{"formula": "Li4Y3SbS8", "sg": "R-3m", "xc": "r2SCAN + spin-orbit coupling", "valence-band spin splitting [meV]": 0.00, "valence-band spin-splitting strength α_v [eV Å]": 0.00, "conduction-band spin splitting [meV]": 0.00, "conduction-band spin-splitting coefficient α [eV Å]": 0.00}